{"compound": "zircon-type hafnium silicate", "system": "P dopant on a Si site, charge 0, spin 1/2, about C2 symmetry, nucleus: Hf with 8 O at 2.11 to 2.28 Å, 3.72 Å from the atom with the most spin, mean of 2 alike", "method": "PBEsol on HSE06 geometries", "remark": "this charge is never the stable one", "net spin within the atom's Voronoi cell [electrons]": 0.008}
{"compound": "silicon", "system": "Zr at an interstitial site, charge 0, spin 1, about C3v symmetry, nucleus: Si with 4 Si at 2.31 to 2.47 Å and 1 Zr at 2.53 Å, 2.53 Å from the atom with the most spin, mean of 3 alike", "method": "r2SCAN on HSE06 geometries", "remark": "the ground state is unsure; not fully relaxed", "net spin within the atom's Voronoi cell [electrons]": 0.046}